Q: What does LDA give for Al₂NiRu₂ (space group P4/m) (remark: doubtful: it includes the strain energy of another functional's geometry)?
A: The enthalpy of formation is -0.46 eV per atom.

Task: estimate the rev-vdW-DF2 result for Fe₅MnNi₆ (space group P4/mmm) (remark: doubtful: it includes the strain energy of another functional's geometry).
Answer: enthalpy of formation -0.03 eV per atom

Q: What does LDA give for BrCl₆Co₂Cu₂I (space group P1) (remark: doubtful: it includes the strain energy of another functional's geometry)?
A: The enthalpy of formation is -0.59 eV per atom.

Task: estimate the rVV10 result for corundum-type Ti2O3 (space group R-3c) (remark: doubtful: it includes the strain energy of another functional's geometry).
Answer: enthalpy of formation -3.09 eV per atom
As measured, Ti2O3 (R-3c) has a formation enthalpy of -1518 kJ/mol (α, 298 K).

Task: estimate the SOGGA result for Au₂BaBiSb (space group P4/nmm) (remark: doubtful: it includes the strain energy of another functional's geometry).
Answer: enthalpy of formation -0.58 eV per atom

Task: estimate the PET-OMat-S (machine-learned potential) result for Ir₁₂NiRu₃ (space group Immm).
Answer: enthalpy of formation -0.02 eV per atom

Q: What does MS-PBEl give for ScCr2W3 (space group Cm) (remark: doubtful: it includes the strain energy of another functional's geometry)?
A: The enthalpy of formation is 0.23 eV per atom.

Q: What does SOGGA give for orthorhombic GePd (remark: doubtful: it includes the strain energy of another functional's geometry)?
A: The enthalpy of formation is -0.53 eV per atom.

Q: What does r2SCAN+D3(BJ) give for Cu₃Si₂Sr (space group P6₃/mmc)?
A: The enthalpy of formation is -0.24 eV per atom.

Task: estimate the PET-OMat-S (machine-learned potential) result for AgMgSr (space group P4/nmm).
Answer: enthalpy of formation -0.26 eV per atom

Task: estimate the r2SCAN result for AgLiCdSiSe3S (space group P1).
Answer: enthalpy of formation -0.74 eV per atom

Task: estimate the PET-OMat-S (machine-learned potential) result for a 2D slab of Nb₂PdS₂Se₄ (space group C2/m) (1 layer) (remark: doubtful: it includes the strain energy of another functional's geometry).
Answer: enthalpy of formation -0.74 eV per atom

Task: estimate the PBEsol result for Ac4O4Br3Cl (space group I4mm).
Answer: enthalpy of formation -3.14 eV per atom

Task: estimate the rev-vdW-DF2 result for Hf₃Pt₂Se₁₀ (space group C2/m).
Answer: enthalpy of formation -0.93 eV per atom

Task: estimate the rVV10 result for a 2D slab of Cl₃V (space group C2/m) (1 layer).
Answer: enthalpy of formation -1.40 eV per atom

Task: estimate the LDA result for MgVI4 (space group P2/m) (remark: doubtful: it includes the strain energy of another functional's geometry).
Answer: enthalpy of formation -1.04 eV per atom